{"formula": "Cu2O", "sg": "Pn-3m", "xc": "r2SCAN+U+rVV10", "magnetization M [Bohr magnetons per atom]": 0.0}
{"formula": "Mn3CuGa2", "sg": "P-3m1", "xc": "r2SCAN meta-GGA", "remark": "the magnetic order is undecided", "magnetization M [Bohr magnetons per atom]": 0.6}